DFT results

orthorhombic TaNbWAl<sub>9</sub> in #42, cadmium at the aluminum position (next to 8 Al, 2 Nb, 1 Ta and 1 W), 1 out of 27 / HSE06 / substitution energy 0.86 eV
tetragonal FeSi<sub>2</sub> in #123, germanium at the silicon position, 1 out of 16 / MACE-MPA-0 (machine-learned potential) / substitution energy 0.59 eV
6H-ZnS, germanium at the sulfur position (site 1 of 3), 1 out of 24 / PET-OMat-S (machine-learned potential) / substitution energy 3.87 eV
Sr2CaAu2 in P4/mbm, Cd substituting for Ca, 1 in 6 / r²SCAN+SOC (remark: doubtful: it includes the strain energy of another functional's geometry) / substitution energy 0.01 eV
Zr3S3Se2Te in P3m1, Sc substituting for Zr (next to 6 S), 1 in 12 / HSE06+D3(BJ) / substitution energy 0.02 eV
hexagonal Nb<sub>3</sub>NiSe<sub>6</sub> in #182, cobalt at the nickel position, 1 out of 4 / PBEsol (remark: not the ground state) / substitution energy -0.05 eV
hexagonal ScTe in #194, tantalum at the scandium position, 1 out of 16 / TM (remark: doubtful: it includes the strain energy of another functional's geometry) / substitution energy 3.08 eV
trigonal SnB<sub>2</sub>O<sub>3</sub>F<sub>2</sub> in #157, germanium at the tin position, 1 out of 8 / MACE-MPA-0 (machine-learned potential) (remark: doubtful: it includes the strain energy of another functional's geometry) / substitution energy 0.63 eV